Computed values

Compound  Space group  Method  Result
S₂Y  C2/m  DD-r2SCANH with spin-orbit coupling  DD-r2SCANH minimum direct gap minus fundamental gap 0.26 eV
orthorhombic ZnSnN2  Pna21  derived from HSE06, and from the study of doping limits (r2SCAN+rVV10, against HSE06's band edges)  energy span from the hole-doping limit to the electron-doping limit 1.42 eV